Computed values

- monoclinic ZrO2 in P21/c, Os on Zr's site, charge +2, spin 1, about C1 symmetry, nucleus: O with 1 Os at 2.02 Å and 3 Zr at 2.24 to 2.39 Å, 2.02 Å from the atom with the most spin: r²SCAN on HSE06 geometries (remark: in a test radical the isotropic part was over 25% off the all-electron value) ¹⁷O Fermi contact term -7.86 MHz, electron–nuclear dipolar coupling constant T for ¹⁷O (A∥ = A_iso + 2T) -4.67 MHz
- clean Ta(110) surface, surface Ta atom (bonded to 9 Ta, and to N of the adsorbate; 0.1 Å above the adsorbate-free surface's top heavy atom; one of 2 alike) beside adsorbed atomic N, θ = 0.81 nm⁻²: r²SCAN on r²SCAN+rVV10 geometries ground-state partial charge on Ta from Bader analysis 0.34 e, Bader charge of Ta with the core hole (hole charge included) -0.32 e
- AlAs (F-43m) with Ge on 3.12% of the Al sites (6.8×10²⁰ cm⁻³), periodic array of neutral dopants, at the undoped r2SCAN lattice, no spin-orbit coupling: LAK on r²SCAN geometries (remark: not checked against measurements) magnetic moment per impurity atom 0.96 Bohr magnetons, site-projected magnetic moment of Ge 0.18 Bohr magnetons, local magnetic moment on the neighbors of Ge 0.25 Bohr magnetons
- magnesium and zirconium co-doped AlN, hexagonal BN-like polymorph with planarity enforced, 16.7% and 16.7% of cation sites respectively, +2% biaxial strain relative to the wurtzite phase's (0001) plane, one Al₃₂Mg₈Zr₈N₄₈ SQS cell: PBEsol (remark: not checked against measurements) a 3.316 angstrom, c-axis lattice constant 4.429 angstrom
- amorphous HfO2 on monolayer WS2, O atom (bonded to 3 Hf at 1.98 to 2.20 Å; 2.4 Å from the defect's centre; 2.6 Å into the amorphous HfO2 from the interface) at an O dangling bond (backed by three Hf) (charge -1; 1.6 Å into the amorphous HfO2 from the interface) in a stack: PBEsol ΔSCF on HSE06+D3(BJ) geometries (remark: atoms' shifts narrowly missed their lab check; one small model of the interface) O 1s binding energy shift relative to the average inside the defect-free amorphous HfO₂ -0.60 eV, initial-state term of the O 1s XPS chemical shift, measured from the mean peak position within the amorphous HfO₂ layer of the model without the defect -0.62 eV, core-hole relaxation contribution to the O 1s chemical shift vs. the defect-free a-HfO₂ interior average 0.02 eV
- N diffusion along the coincidence interface of Ru(0001) with N-terminated WC-type TaN(0001), coincidence-site match of 16:13 surface cells, θ = 13.9°, TaN strain 2.2%, 2.2%: RPBE (remark: the same calculation in r2SCAN missed its lab check; an idealized interface) relative energy of substitutional N, referenced to the most stable N state there 0.00 eV
- single interstitial Mo atom in a-Ge₂As₃Se₅, charge +1, Fermi level at the gap centre, ⟨lowest-energy site⟩ averaged over the simulation cells: r2SCAN (remark: not checked against measurements; a learned potential made the glass; the guest binds to a flaw of the glass in some cells) E_sol (ref. bulk Mo) 0.70 eV, formation energy with μ_Mo set to the energy of an isolated Mo atom -4.91 eV
- hydroxylated α-cristobalite SiO₂(101) (single silanols, 4.9 OH/nm²), band of the bend of OH bonded to Si (mixed with the Si-O stretch of OH bonded to Si; motion of the slab's own bonds; one mode per cell) at the reacting site before the step B-O-H* + Hf(NMe2)4 → B-O-Hf(NMe2)3* + HNMe2 (earlier: BCl3 binds at O-H and loses Cl as HCl, then H2O replaces the grafted group's Cl with OH, releasing HCl (twice)), 1.6 nm² per periodic cell: rev-vdW-DF2 (remark: such values missed their lab check in r2SCAN+rVV10) harmonic vibrational wavenumber ν̃ 866 1/cm